First-principles data

[DFT-r2SCAN] AgCuAl6 [Fm-3m], neutral Cu-on-Al antisite, 32-atom cell (remark: doubtful): density of states within about 0.4 eV of the Fermi energy = 0.346 states/eV per atom